Computed values

interstitial boron impurity just beneath the (111) face of molybdenum, 1.9 B/nm², most stable site at a depth of 2.15–4.3 Å / r2SCAN+rVV10 on rescaled rev-vdW-DF2 geometries (remark: the same calculation in rev-vdW-DF2 missed its lab check on pure metals) / absorption energy (B taken from gaseous BH3 minus 3/2 H2, negative if exothermic): 0.44 eV / energy relative to B on the surface: 1.67 eV
hexagonal TaN (space group P-62m, #189), Ar trapped at a vacancy of N, 5 Ta and 4 N around the argon atom / r2SCAN / vibrational energy ħω of Ar in the fixed host (lowest of three modes): 32 meV / vibrational energy ħω of Ar in the fixed host (middle of three modes): 38 meV / vibrational energy ħω of Ar in the fixed host (highest of three modes): 46 meV
Cu(CF2C(O)CHC(CF3)O) adsorbed on Al/Cu-terminated η2-CuAl(001) (axes b < c < a) / RPBE//rev-vdW-DF2 (remark: the same calculation in rev-vdW-DF2 missed its lab check) / formation energy (against Cu(s), H2O(g), CH4(g), HF(g) and H2(g)): 10.23 eV
additional Cl atom in a-Ru70Ta30, in one cell, at the most stable site, with nearby atoms Ru 2.30, Ru 2.35, Ru 2.41, Ta 2.51, Ta 2.59, Ru 2.74, Ta 3.00, Ta 3.06 Å away, without zero-point energy / PBEsol on rescaled r2SCAN geometries (remark: not checked against measurements; a most stable site has a host atom moved to another place, and a lower one may have been missed; a learned potential made the glass) / solution energy at the most stable site (per atom, from Cl2 gas): 1.21 eV
adsorbed SiBrCH3 on Si–Ti-terminated C54-TiSi2(131) (lattice constants ordered a < b < c) / RPBE//rev-vdW-DF2 (remark: the same calculation in rev-vdW-DF2 missed its lab check; some starts fell apart, so it may be short-lived) / formation energy (against CH4(g), SiH4(g), HBr(g) and H2(g)): -0.96 eV
bixbyite In2O3 (space group Ia-3, #206), oxygen interstitial (O_i), charge -2, C3 symmetry, local vibrational mode: the 3rd highest of 3, 2-fold degenerate / r2SCAN (remark: less sure, as it changed much in a smaller cell; may lie within the host's longitudinal optical band) / share of the mode's kinetic energy (on the defect's O): 0.13 / share of the mode's kinetic energy (on an O 2.61 Å from the defect's O, the highest in share of 3 such): 0.11 / share of the mode's kinetic energy (on an O 2.61 Å from the defect's O, the 2nd highest in share of 3 such): 0.11 / share of the mode's kinetic energy (on an O 2.61 Å from the defect's O, the 3rd highest in share of 3 such): 0.11 / share of the mode's kinetic energy (on a nearby O, the higher in share of 2 such): 0.05 / share of the mode's kinetic energy (on a nearby O, the lower in share of 2 such): 0.05
solid Fe(C15H19)2 (C15H19 has SMILES CC(C)c1c[c-](C(C)C)c2ccccc12), molecular crystal, space group P21/c, Z = 4 in the primitive cell / rev-vdW-DF2 (remark: this method missed its lab check on differences between like compounds; this functional's sublimation energies depend on the pseudopotentials) / static sublimation energy (no vibrations): 146.5 kJ/mol / sublimation enthalpy at 298 K (estimated as the static energy minus 2RT): 141.5 kJ/mol / energy to separate the crystal into unrelaxed molecules: 153.2 kJ/mol / energy change of a free molecule on relaxing from its shape in the crystal: -6.7 kJ/mol
wurtzite AlN, carbon-vacancy pair (C_N–V_Al), N↑ − N↓ equivalent to 0 μB at q = +2 and 1 μB at q = +1 / r2SCAN (remark: it has rearranged away from the named sites; the same atoms are lower as another defect; one charge is never the lowest (negative U); an unsure charge correction; such values missed their lab check) / emission width at 0 K (electron capture at charge +2): 0.59 eV / emission width at 0 K (hole capture at charge +1): 0.57 eV
cristobalite-like GeSe2 (space group I-42d, #122), molybdenum at an interstitial site (Mo_i) / HSE06 (remark: a lower state may be missing; this method missed its lab check on levels) / emission width at 300 K (electron capture at charge +2): 0.23 eV
ferroelectric Pca21-phase Hf0.5Zr0.5O2 with uncompensated V_O (1.56% of O sites), (001) film, in-plane biaxial strain 0%, a single quasi-random Hf16Zr16O63 configuration, best (lowest) unconstrained path found for reversing P in 32 f.u. / HSE06 on r2SCAN+rVV10 geometries (remark: not checked against measurements; a path that begins at a vacancy wasn't tried) / switching barrier: 39.4 meV per formula unit
N vacancy near the Si3N4/Al0.25Ga0.75N interface, polar faces of Al0.25Ga0.75N, d = 1.5 Å into a-Si3N4 from the metal-polar (0001) Al0.25Ga0.75N interface (#1), site coordinated by 1 Ga and 2 Si / HSE06 (remark: one site in one model; a metastable level; the defect moves or rebonds away from this site; not converged with the cell's size; this method missed its lab check) / transition level above valence band of Al0.25Ga0.75N (+1/0): 2.75 eV / transition level below conduction band of Al0.25Ga0.75N (+1/0): 0.97 eV / transition level above valence band of amorphous Si3N4 (+1/0): 2.08 eV / transition level below conduction band of amorphous Si3N4 (+1/0): 2.37 eV / transition level above valence band of Al0.25Ga0.75N (0/-1): 2.20 eV / transition level below conduction band of Al0.25Ga0.75N (0/-1): 1.52 eV
zinc-blende InP (space group F-43m, #216), carbon at an interstitial site (C_i), charge +2, defect conc. 1E20 cm-3, w/o free-carrier scattering / r2SCAN + T-matrix and Boltzmann transport (remark: this method missed its lab check on dopants that give free carriers; the defect's scattering is probably a little low) / lattice thermal conductivity at 200 K: 19.3 W/(m K) / lattice thermal conductivity at 400 K: 12.0 W/(m K) / lattice thermal conductivity at 600 K: 8.84 W/(m K)
BiSbTe3 (space group P2/m), Ni on Bi's site, an ordered alloy / r2SCAN+rVV10 with HSE06 band edges (remark: a further charge may be stable; this method missed its lab check) / highest stable charge: 0.00 e
reaction [Rh(H2O)6]³⁺ + C2H3N3 ⇌ [Rh(C2H3N3)(H2O)5]³⁺ + H2O in aqueous solution, ligand, in any protonation state: 1,2,4-triazole / DLPNO-CCSD(T)/CBS//B3LYP-D4 plus ωB97M-V/SMD solvation with no outer waters (remark: the same calculation in ωB97M-V/SMD missed its lab check; the method's mean absolute error on like measurements is 9.5 log units) / log10 of the binding constant at 25 °C: 11.4
Si0.5Ge0.5(100):OH,H with OH bonded to each dimer Si and H to each dimer Ge, on alternate sides of the row, reaction O-H* + Si2Cl6 → O-Si(SiCl3)Cl2* + HCl (first ligand exchange; SiCl3 = trichlorosilyl), 1.22 nm² supercell / transition-state theory on rev-vdW-DF2//r2SCAN+rVV10 (remark: r2SCAN+rVV10 missed its lab check on barriers; one random arrangement of the alloy) / log10 of the rate constant of crossing the barrier in s⁻¹ (from the adsorbed state, 300 °C): 7.5 / log10 of the rate constant of crossing the barrier in s⁻¹ (from the adsorbed state, 400 °C): 8.1
amorphous oxide of Ga and Zn in the atomic ratio 1:1, O atom (bonded to 1 Ga and 2 Zn at 1.81 to 1.95 Å), pristine structure from quench run 4 / r2SCAN with semicore states (remark: such values missed their lab check; a learned potential made the glass) / quadrupole coupling C_Q of ¹⁷O: 4.87 MHz
Ir(111), with a quarter layer of O in fcc hollows (2×2), C atom (bonded to 3 H and C; one of 2 alike) of intact adsorbed acetylacetone (enol), coverage 0.98 per nm² / RPBE ΔSCF on r2SCAN+rVV10 geometries (remark: not checked against measurements; a bond of the surface opens) / core-level C 1s binding-energy shift (relative to C bonded to 3 H and C in gaseous Hacac, a mean over 2 such atoms, after adding the adsorbate-free surface's work function): -1.23 eV
cubic Pt (space group Fm-3m, #225), B step (close-packed, with a triangular microfacet) on the (111) surface, vicinal model: unreconstructed (553), single-height steps, terrace width = 10.4 Å / r2SCAN+rVV10 on rescaled PBEsol geometries (remark: such dipoles came out smaller than the few measured ones) / step dipole moment per period (positive if it lowers the work function): 0.181 D
an extra W atom in amorphous HfAl2O5, mean over cells' lowest sites / HSE06 on r2SCAN geometries (remark: not checked against measurements; a learned potential made the glass) / transition level above valence band (+5/+4): 2.33 eV / transition level above valence band (+4/+3): 3.38 eV / transition level above valence band (+3/+2): 3.79 eV / transition level above valence band (+2/0): 4.03 eV
third intermediate, H3PO4(aq) cleavage of Y-O in YCl2(H2O)-OY(OH)2(H2O) (cluster model of Y2O3), 3 further explicit waters, etchant at 1 mol/L, a path on which the metal first binds the new group; at this point: with the bond whole and a new group other than water on the metal / ωB97M-V/SMD//B3LYP-D4 / Y-O Wiberg bond order (bond to the leaving group): 0.22 / intrinsic atomic orbital charge on the central Y: 1.19 e / intrinsic atomic orbital charge on the leaving O: -0.66 e
amorphous oxide of In and Ga in the atomic ratio 3:1, In atom (bonded to 5 O at 2.07 to 2.26 Å) (the higher in coupling of 2 such), pristine structure from quench run 8 / LAK on r2SCAN geometries (remark: such values missed their lab check, which had only other elements; a learned potential made the glass) / quadrupole coupling C_Q of ¹¹⁵In: 194 MHz
transformation of HOCl plus GeH(OH)2(SiH3) into HCl plus GeH(OH)2(OSiH3) under aqueous conditions, 1 molar in pure water, molecules treated as undissociated, explicit solvent omitted / r2SCAN-D4/SMD//B3LYP-D4 (remark: checked against only a few measurements) / Gibbs energy of reaction at 25 °C: -366.2 kJ/mol
B adatom on free-standing monolayer 2H-MoSe2 / HSE06 (remark: the same atoms are lower as another defect; not checked against measurements) / binding energy of the free neutral atom to the sheet (positive if bound): 2.59 eV
PtAl2 (space group Fm-3m), interstitial Br, Br takes a site of Pt and pushes that atom out, under 1 bar of Br2, if no compound forms / r2SCAN (remark: not checked against measurements; the lowest interstitial has a host atom off its site, which may take a high barrier to reach; in the undisturbed crystal it would dissolve less, bind to vacancies much more strongly and perhaps move faster) / log10 of the solubility in Br atoms per host atom (100 °C): -19.0 / log10 of the solubility in Br atoms per host atom (400 °C): -12.2 / log10 of the solubility in Br atoms per host atom (800 °C): -8.9